We ran binary-encounter-Bethe (BEB) theory on Hartree-Fock orbitals with an ωB97M-V threshold on gaseous AlH3(OMe2) (name: (dimethyl ether)trihydridoaluminium) (remark: not checked against measurements) and found that its total electron-impact ionization cross section at 10 eV is 0.0299 Å², its total electron-impact ionization cross section at 12 eV is 0.871 Å², its total electron-impact ionization cross section at 15 eV is 2.16 Å², its total electron-impact ionization cross section at 20 eV is 4.59 Å², its total electron-impact ionization cross section at 30 eV is 8.19 Å² and its total electron-impact ionization cross section at 50 eV is 10.9 Å². When the MoOCl4···SiH3OH reactant complex on the gas-phase pathway to MoO(OSiH3)Cl3 + HCl (singlet; second reactant: a molecular model of a lone silanol, in its smallest model; surface modeled: silica) is calculated with ωB97X-D3(BJ), the H-Cl bond distance (bond that forms during the reaction) is 2.66 Å and the Mayer bond index of the H-Cl bond that the reaction creates is 0.00. When PCl3 adsorbed on Ru(0001), with a quarter layer of O in hcp hollows (2×2) (coverage 0.99 per nm², reacted: split into PCl (on O and Ru) and 2 × Cl (on Ru), 2 P-Cl bonds opened) is calculated with rev-vdW-DF2 (remark: not checked against measurements; other products may be lower), the reactive adsorption energy from the gas (negative if exothermic) is -3.77 eV. When randomly placed Si vacancies in Ru2Si (Pnma) (6.2 per 100 lattice sites, or 19% of the Si sites, atoms at rest, averaged over directions) is calculated with LDA + Kubo-Greenwood on PBEsol geometries (remark: not checked against measurements; many defects may have changed form on relaxing; a cell changed shape, which a film might not allow; not fully relaxed), the ρ_0 is 123 μΩ·cm and the residual electrical resistivity normalized by defect concentration is 20 μΩ cm per % of sites.